strontium nitride iodide (#166)
functional: LDA
remark: doubtful: it includes the strain energy of another functional's geometry
formation energy: -1.45 eV per atom

Pb2Zn2SSe3 (#6)
functional: PET-OMat-S (machine-learned potential)
formation energy: -0.48 eV per atom

titanium orthosilicate (#65)
functional: PBEsol
formation energy: -2.86 eV per atom

VPtSi (vanadium platinum silicide) (#216)
functional: PBE
formation energy: -0.43 eV per atom

rock-salt KCl (Fm-3m)
functional: PBE
formation energy: -2.00 eV per atom
experimental value: formation enthalpy = -436.7 kJ/mol, or -2.263 eV/atom (sylvite, 298 K)

K2SbNbO6 (Fm-3m)
functional: PBE
formation energy: -2.01 eV per atom

La2GaBO6 (#225)
functional: LDA
formation energy: -2.88 eV per atom

MoSSe (#186)
functional: r2SCAN
remark: doubtful: it includes the strain energy of another functional's geometry
formation energy: -0.86 eV per atom

K2LiFe3F12 (potassium lithium iron fluoride) (#12)
functional: PBE+U
formation energy: -2.83 eV per atom

ordered Sn0.5Ge0.5Se (#26)
functional: rVV10
formation energy: -0.36 eV per atom

Hf2CP (R-3m)
functional: PET-OMAD-S (machine-learned potential)
formation energy: -1.16 eV per atom

Pb2CGe (#156)
functional: MACE-MPA-0 (machine-learned potential)
formation energy: 0.95 eV per atom

MnFe2Pd3 intermetallic (#10)
functional: PBE
formation energy: -0.08 eV per atom

HfSiGe2 (#115)
functional: SCAN
remark: doubtful: it includes the strain energy of another functional's geometry
formation energy: 0.39 eV per atom

TlScF4 (P4/mmm)
functional: r2SCAN
formation energy: -3.45 eV per atom

Al3PAs2 (P63mc)
functional: PET-OMat-S+D3(BJ) (machine-learned potential)
formation energy: -0.45 eV per atom